Calculated properties

## bare α-Al2O3(0001), surface Al atom (bonded to 3 O, and to O of the adsorbate; 0.3 Å above the adsorbate-free surface's top heavy atom) beside intact adsorbed Si(OEt)4, coverage 0.73 per nm²
r2SCAN ΔSCF on r2SCAN+rVV10 geometries results
remark: its lab check passed, but had no case like this
binding energy offset of the aluminum 2p3/2 photoemission peak from the substrate's own peak: -0.12 eV
initial-state contribution to the Al 2p3/2 core-level shift relative to the substrate peak: -0.47 eV
final-state term of ΔEB(Al 2p3/2) relative to the substrate peak: 0.35 eV

## clean (110) surface of NiAl, surface Al atom (bonded to 6 Ni and 2 Al, and to N of the adsorbate; 0.2 Å above the adsorbate-free surface's top heavy atom; one of 2 alike) beside intact adsorbed SiH(NMe2)3, adsorption density 1.08 nm⁻²
r2SCAN ΔSCF on r2SCAN+rVV10 geometries results
remark: its lab check passed, but had no case like this; at best metastable, as a reacted form is lower
binding energy offset of the aluminum 2p3/2 photoemission peak from the substrate's own peak: 0.25 eV
initial-state contribution to the Al 2p3/2 core-level shift relative to the substrate peak: 0.43 eV
final-state term of ΔEB(Al 2p3/2) relative to the substrate peak: -0.18 eV

## bare AlN(10-10), surface Al atom (bonded to 3 N, and to O of the adsorbate; level with the adsorbate-free surface's top heavy atom; Al-N 1.80 to 1.90 Å, Al-adsorbate O 1.86 Å) beside reacted acetic acid (split into C2H3O2 (on Al) and H (on N)), coverage 1.08 per nm²
PBEsol ΔSCF on r2SCAN+rVV10 geometries results
remark: its lab check passed, but had no case like this; other products may be lower
binding energy offset of the aluminum 2p3/2 photoemission peak from the substrate's own peak: 0.41 eV

## bare RuAl(110), surface Al atom (bonded to 6 Ru and 3 Al, and to O of the adsorbate; level with the adsorbate-free surface's top heavy atom; one of 2 alike) beside intact adsorbed acetone, coverage 1.00 per nm²
r2SCAN ΔSCF on r2SCAN+rVV10 geometries results
remark: its lab check passed, but had no case like this
binding energy offset of the aluminum 2p3/2 photoemission peak from the substrate's own peak: 0.64 eV
initial-state contribution to the Al 2p3/2 core-level shift relative to the substrate peak: 0.79 eV
final-state term of ΔEB(Al 2p3/2) relative to the substrate peak: -0.15 eV

## gaseous aluminium monochloride (AlCl), Al atom (bonded to Cl), isolated molecule
RPBE ΔSCF on r2SCAN+rVV10 geometries results
remark: its lab check passed, but lacked some of these elements
Al 2p3/2 XPS peak shift in binding energy, referenced to Al with 3 bonded Cl neighbours in AlCl3 vapour: -0.57 eV

## α-SiO2(0001) (quartz) with 9.7 geminal Si–OH groups per nm², Al atom (bonded to O and 2 C, and to O of the surface) of intact adsorbed AlMe2(OiPr), adsorption density 0.70 nm⁻²
PBEsol ΔSCF on r2SCAN+rVV10 geometries results
remark: not checked against measurements
Al 2p3/2 XPS chemical shift with respect to Al bound to O and 2 C in gas-phase dimethylaluminium isopropoxide: -0.95 eV